First-principles data

HSE06 run on Al3As2Sb in Imm2 finished: theoretical energy band gap = 1.7 eV
M06-SX run on Al3IrMg2 in R-3m finished: theoretical energy band gap = 0.0 eV
WC run on AlBN2 in Pmc21, (100) plane strained biaxially by -3.6% finished: theoretical energy band gap = 4.4 eV
HSE06 run on ScCuSTe in C2/m finished: theoretical energy band gap = 0.9 eV